r²SCAN predicts that Ni at the Σ7 (321)[-111] symmetric tilt grain boundary in fcc Rh (1.23 solute atoms per nm²) (remark: this method missed its lab check) has a minimum segregation energy over all sites, relative to the most stable bulk Rh site (negative if bound) of -0.23 eV.